Simulation summary

GGA-PBEsol gives Sn substituting for Ga in a sheet of InGaSTe (1 in 9) (remark: doubtful) a work function of 5.37 eV.
HISS predicts that the (100) surface of YFe4As2 [P42/mnm] (slab thickness = 10.7 Å) (remark: doubtful) has a work function of 4.68 eV.
HSE gives the (110) surface of RhPt2Al3 [P4/mmm] (slab thickness = 8.2 Å) a work function of 4.98 eV.
WC gives a neutral Ag vacancy in a sheet of Ag2RuBr6 (36-atom cell) a work function of 6.04 eV.
HSE12s gives the (110) surface of RuAl8 [I4/mmm] (slab thickness = 11.9 Å) a work function of 4.66 eV.
r²SCAN gives the (110) surface of Ti13Ni2 [P-1] (slab thickness = 8.3 Å) a work function of 3.62 eV.
HSE predicts that the (010) surface of ordered MnP0.5As0.5 [Pmn21] (slab thickness = 10.6 Å) (remark: doubtful) has a work function of 4.91 eV.
r²SCAN predicts that a (100) film of BaMnCoP2 (about 8 Å thick, with Ti for the outermost Mn) (remark: doubtful) has a work function of 3.73 eV.
DFT-LDA predicts that the (11-20) surface of BaInTeO6 [P312] (slab thickness = 8.2 Å) has a work function of 7.32 eV.
MS1 predicts that a (111)-oriented film of Ti3Te (ca. 7 Å thick, outermost titanium exchanged for hafnium) has a work function of 3.95 eV.
rMS-RPBEl predicts that the (001) surface of Fe2Pt2PdNi2 [C2/m] (slab thickness = 11.7 Å) has a work function of 4.16 eV.
r²SCAN gives the (110) surface of Fe2IrAl3 [P4/mmm] (slab thickness = 8.2 Å) (remark: doubtful) a work function of 4.50 eV.
GGA-PBEsol gives the (100) surface of Ta2WTiC4 [I-4m2] (slab thickness = 6.6 Å) a work function of 3.70 eV.
HSE predicts that the (100) surface of Y4ScSb5 [I4/m] (slab thickness = 19.1 Å) (remark: doubtful) has a work function of 4.18 eV.
GGA-PBEsol predicts that a (11-20)-oriented film of palladium(II) selenide (roughly 11 angstroms thick) has a work function of 5.19 eV.
r²SCAN gives the (101) surface of Rh3Si [I4/mcm] (6.5 Å film) a work function of 4.91 eV.
GGA-PBEsol predicts that the (11-20) surface of Ba4PdCuZn2 [P-6m2] (slab thickness = 11.2 Å) has a work function of 2.64 eV.
r²SCAN gives the (11-20) surface of ZrInSeS [R3m] (slab thickness = 7.2 Å) a work function of 4.13 eV.
MS1 predicts that the (100) surface of YPdAuAg [I-4m2] (slab thickness = 4.2 Å) has a work function of 3.95 eV.
r2SCAN+rVV10 gives the (10-10) surface of SrNiCu2 [R-3m] (slab thickness = 3.6 Å) a work function of 4.10 eV.
WC gives the (110) surface of TaIrGe [F-43m] (12.6 Å film) a work function of 4.53 eV.
PBEsol+D3(BJ) predicts that the (0001) surface of Ca2Mg4Zn [R-3m] (slab thickness = 22.2 Å) has a work function of 3.81 eV.
DFT-LDA predicts that the (110) surface of CaBi [P4/mmm] (slab thickness = 7.9 Å) has a work function of 3.46 eV.
DFT-LDA predicts that the (11-20) surface of Mg2NiSi [P63/mmc] (slab thickness = 8.2 Å) has a work function of 4.13 eV.